Computed values

Crystal; Symmetry; Functional; Result
Sr3Mn2Cu2P4; P-3m1, trigonal; r²SCAN; "nearest-neighbour Cu–P distance 2.38 Å; nearest-neighbour Mn–P distance 2.40 Å; nearest-neighbour Sr–P distance 3.09 Å"
Zn3Al; C2/m, monoclinic; r²SCAN; "shortest Zn–Zn distance 2.66 Å; nearest-neighbour Zn–Al distance 2.67 Å"
CrTa4Se4; Pbam; r²SCAN+rVV10; "shortest Cr–Cr distance 2.34 Å; nearest-neighbour Cr–Ta distance 2.62 Å; nearest-neighbour Ta–Se distance 2.64 Å"
C7H16N6O3; P-1; r²SCAN+rVV10; "nearest-neighbour H–O distance 0.98 Å; nearest-neighbour H–N distance 1.01 Å; nearest-neighbour C–H distance 1.08 Å; nearest-neighbour C–O distance 1.25 Å; nearest-neighbour C–N distance 1.32 Å; shortest C–C distance 1.41 Å"
BiCuO(AsO4); P-1, triclinic; r²SCAN; "nearest-neighbour As–O distance 1.68 Å; nearest-neighbour Cu–O distance 1.94 Å; nearest-neighbour Bi–O distance 2.13 Å"
ScMnRh2; Fm-3m; r²SCAN; "nearest-neighbour Mn–Rh distance 2.70 Å; nearest-neighbour Sc–Rh distance 2.70 Å"
La6P2NS3; C2/m, monoclinic; r²SCAN+rVV10; "nearest-neighbour La–N distance 2.68 Å; nearest-neighbour La–P distance 2.90 Å; nearest-neighbour La–S distance 2.92 Å"
Y6ScTe8; Fm-3m, cubic; r²SCAN+rVV10; "nearest-neighbour Sc–Te distance 3.02 Å; nearest-neighbour Y–Te distance 3.05 Å"
La2Au4Zn3Al; P-4m2, tetragonal; r²SCAN; "nearest-neighbour Au–Zn distance 2.52 Å; nearest-neighbour Au–Al distance 2.60 Å; nearest-neighbour La–Au distance 3.40 Å"
Ti4Sn2CN; P-3m1, trigonal; r²SCAN; "nearest-neighbour Ti–N distance 2.10 Å; nearest-neighbour Ti–C distance 2.14 Å; nearest-neighbour Ti–Sn distance 2.94 Å"
Na3Nd2TbS6; C2/m, monoclinic; r²SCAN; "nearest-neighbour Tb–S distance 2.77 Å; nearest-neighbour Nd–S distance 2.84 Å; nearest-neighbour Na–S distance 2.92 Å"
Zr2Zn2Ga; Cmmm, orthorhombic; r²SCAN; "shortest Zn–Zn distance 2.48 Å; nearest-neighbour Zn–Ga distance 2.63 Å; nearest-neighbour Zr–Zn distance 2.86 Å"
CoPd3Cu2; P4/mmm; r²SCAN; "nearest-neighbour Pd–Cu distance 2.61 Å; nearest-neighbour Co–Pd distance 2.62 Å"
Y6Si2Se3S; C2/m; r²SCAN; "nearest-neighbour Y–Si distance 2.77 Å; nearest-neighbour Y–S distance 2.84 Å; nearest-neighbour Y–Se distance 2.94 Å"
Fr4CaMg3F12; R-3m, rhombohedral; r²SCAN; "nearest-neighbour Mg–F distance 1.98 Å; nearest-neighbour Ca–F distance 2.31 Å; nearest-neighbour Fr–F distance 3.08 Å"
Ca2PdZn3; R-3m, rhombohedral; r²SCAN; "shortest Zn–Zn distance 2.70 Å; nearest-neighbour Pd–Zn distance 2.75 Å; nearest-neighbour Ca–Pd distance 3.17 Å"
Hf3Sn; I4/mmm; r²SCAN; "shortest Hf–Hf distance 3.04 Å; nearest-neighbour Hf–Sn distance 3.04 Å"
CuReO3F2; P21/m; r²SCAN; "nearest-neighbour Re–O distance 1.74 Å; nearest-neighbour Cu–O distance 1.83 Å; nearest-neighbour Re–F distance 1.99 Å"
Ba6MgSi2; Immm, orthorhombic; r²SCAN; "shortest Si–Si distance 2.46 Å; nearest-neighbour Ba–Si distance 3.35 Å; nearest-neighbour Ba–Mg distance 3.69 Å"
NaCaNbO4; Cmcm, orthorhombic; r²SCAN; "nearest-neighbour Nb–O distance 1.83 Å; nearest-neighbour Na–O distance 2.24 Å; nearest-neighbour Ca–O distance 2.32 Å"
Ir2In9; P2_1/c, monoclinic; r²SCAN; nearest-neighbour Ir–In distance 2.67 Å
C20H28Ag2N4O10S2; P-1, triclinic; r²SCAN+rVV10; "nearest-neighbour O–H distance 0.97 Å; nearest-neighbour C–H distance 1.08 Å; nearest-neighbour O–N distance 1.23 Å; nearest-neighbour C–N distance 1.34 Å; shortest C–C distance 1.39 Å; nearest-neighbour C–S distance 1.81 Å"
Sr2MgZn; P4/mmm, tetragonal; r²SCAN; "nearest-neighbour Sr–Mg distance 3.50 Å; nearest-neighbour Sr–Zn distance 3.50 Å"
Ta2Mn; I4/mmm, tetragonal; r²SCAN; nearest-neighbour Ta–Mn distance 2.65 Å
Cs3Ca2NpS6; C2/m, monoclinic; r²SCAN+rVV10; "nearest-neighbour Np–S distance 2.64 Å; nearest-neighbour Ca–S distance 2.85 Å; nearest-neighbour Cs–S distance 3.42 Å"
K2PtO2; Cmc2_1, orthorhombic; r²SCAN; "nearest-neighbour Pt–O distance 2.06 Å; nearest-neighbour K–O distance 2.63 Å"
WRhPt; Imm2, orthorhombic; r²SCAN; "nearest-neighbour Rh–Pt distance 2.72 Å; nearest-neighbour W–Rh distance 2.72 Å"
Au2In2Sn; Cmcm, orthorhombic; r²SCAN; "nearest-neighbour Au–Sn distance 2.76 Å; nearest-neighbour Au–In distance 2.77 Å"
Ba2Ga5Sn3; P-4m2; r²SCAN; "shortest Ga–Ga distance 2.73 Å; nearest-neighbour Ga–Sn distance 2.75 Å; shortest Sn–Sn distance 2.89 Å; nearest-neighbour Ba–Ga distance 3.52 Å"
Sc8CO3N4; R-3m, rhombohedral; r²SCAN; "nearest-neighbour Sc–N distance 2.21 Å; nearest-neighbour Sc–C distance 2.24 Å; nearest-neighbour Sc–O distance 2.27 Å"
Ca13In14; C2/m; r²SCAN; "shortest In–In distance 2.88 Å; nearest-neighbour Ca–In distance 3.17 Å"
Ca3ScPd4; P4/mmm, tetragonal; r²SCAN; "nearest-neighbour Sc–Pd distance 2.82 Å; nearest-neighbour Ca–Pd distance 3.00 Å"